Simulation summary

TASK on r2SCAN+rVV10 geometries gives 2H-MoS2 (P63/mmc) substitutionally doped with niobium to 7.7×10²⁰ cm⁻³ (4.17% of the molybdenum sites) (ordered uncharged dopants in a bulk layered crystal, r2SCAN+rVV10-optimized lattice of the undoped material, spin-orbit effects ignored) (remark: not checked against measurements) a number of free holes per dopant of 1.
r²SCAN gives Si3Ge (P-4m2) with a substitutional Al concentration of 3.8×10²⁰/cm³ (1.04% of Si lattice sites) (ordered alloy, periodic array of neutral dopants, site beside 2 Si and 2 Ge, at the undoped r2SCAN lattice, site symmetry mm2, no spin-orbit coupling) (remark: not checked against measurements; another form is close in energy, and other methods may prefer it) a number of free holes per dopant of 1.
r2SCAN on r2SCAN+rVV10 geometries gives 2H-WSe2 (P63/mmc) with P on 1.56% of the Se sites (5.0×10²⁰ cm⁻³) (bulk layered crystal, periodic array of neutral dopants, at the undoped r2SCAN+rVV10 lattice, no spin-orbit coupling) (remark: not checked against measurements) a number of free holes per dopant of 1.
TASK on r2SCAN+rVV10 geometries predicts that 2H-WS2 (P63/mmc) with Ta on 4.17% of the W sites (7.7×10²⁰ cm⁻³) (bulk layered crystal, periodic array of neutral dopants, at the undoped r2SCAN+rVV10 lattice, no spin-orbit coupling) (remark: not checked against measurements) has a number of free holes per dopant of 1.
TASK on r2SCAN geometries gives InAs (F-43m) with Si on 1.56% of the As sites (2.8×10²⁰ cm⁻³) (periodic array of neutral dopants, at the undoped r2SCAN+rVV10 lattice, no spin-orbit coupling) (remark: not checked against measurements) a number of free holes per dopant of 1.
TASK on r2SCAN geometries predicts that GaAs (F-43m) with Mg on 3.12% of the Ga sites (6.9×10²⁰ cm⁻³) (periodic array of neutral dopants, at the undoped r2SCAN lattice, no spin-orbit coupling) (remark: not checked against measurements) has a number of free holes per dopant of 1.
LAK on r2SCAN+rVV10 geometries predicts that 2H-MoSe2 (P63/mmc) substitutionally doped with tantalum to 6.7×10²⁰ cm⁻³ (4.17% of the molybdenum sites) (ordered uncharged dopants in a bulk layered crystal, r2SCAN+rVV10-optimized lattice of the undoped material, spin-orbit effects ignored) (remark: not checked against measurements) has a number of free holes per dopant of 1.
TASK on r2SCAN geometries gives SiGe (F-43m) with Al replacing 0.926% of the Ge atoms (2.2×10²⁰ cm⁻³) (periodically doped ordered alloy, neutral impurities, r2SCAN cell parameters from before doping, excluding SOC) (remark: not checked against measurements) a number of free holes per dopant of 1.
HSE06 on r2SCAN+rVV10 geometries predicts that Nb-substituted 2H-MoS2 (P63/mmc, 12.5% of the Mo sublattice, 2.3×10²¹ dopants/cm³) (ordered uncharged dopants in a bulk layered crystal, r2SCAN+rVV10-optimized lattice of the undoped material, spin-orbit effects ignored) (remark: not checked against measurements) has a number of free holes per dopant of 1 and a calculated band gap of the undoped host of 1.489 eV.
r2SCAN on r2SCAN+rVV10 geometries predicts that 2H-WSe2 (P63/mmc) substitutionally doped with niobium to 5.0×10²⁰ cm⁻³ (3.12% of the tungsten sites) (ordered uncharged dopants in a bulk layered crystal, r2SCAN+rVV10-optimized lattice of the undoped material, spin-orbit effects ignored) (remark: not checked against measurements) has a number of free holes per dopant of 1.
LAK on r2SCAN geometries gives GaAs (F-43m) with a substitutional silicon concentration of 1.4×10²¹ cm⁻³ (6.25% of the arsenic sublattice) (neutral dopants on a regular lattice, r2SCAN cell of the dopant-free crystal, SOC off) (remark: not checked against measurements) a number of free holes per dopant of 1.
LAK on r2SCAN geometries gives SiGe (F-43m) with Ga replacing 3.12% of the Ge atoms (7.3×10²⁰ cm⁻³) (periodically doped ordered alloy, neutral impurities, r2SCAN cell parameters from before doping, excluding SOC) (remark: not checked against measurements) a number of free holes per dopant of 1.